Simulation summary

Q: What does r2SCAN give for a (10-10) surface slab of cesium lanthanum silver iodide Cs$_2$LaAgI$_6$ (~7 Å thick, outermost I replaced by Br)?
A: The CBM depth below vacuum is 2.11 eV.

Task: estimate the HSE06 result for the (001) surface of CoVO4 (C2/m) (17.8 Å film).
Answer: CBM depth below vacuum 4.97 eV

Task: estimate the PBEsol+D3(BJ) result for a (11-20)-oriented surface of sodium lanthanum chloride Na$_3$LaCl$_6$ (#148) (slab thickness = 3.5 Å).
Answer: CBM depth below vacuum 2.34 eV

Q: What does r2SCAN+D4 give for a (100)-oriented surface of silver indium sulfide AgInS$_2$ (#31) (slab thickness = 8.2 Å)?
A: The CBM depth below vacuum is 4.49 eV.

Q: What does r2SCAN give for the (101) surface of Y2Ti2O5S2 (I4/mmm) (7.4 Å film)?
A: The CBM depth below vacuum is 3.62 eV.

Q: What does PBEsol give for TbSeO$_3$Cl(010) (#62) (slab thickness = 3.5 Å)?
A: The CBM depth below vacuum is 4.86 eV.

Task: estimate the r2SCAN result for a (101)-oriented surface of lanthanum palladium oxide La$_2$Pd$_2$O$_5$ (#84) (slab thickness = 8.5 Å).
Answer: CBM depth below vacuum 3.75 eV

Task: estimate the BLYP result for the (100) surface of CdHg2SSe2 (Cmc21) (19.2 Å film).
Answer: CBM depth below vacuum 4.83 eV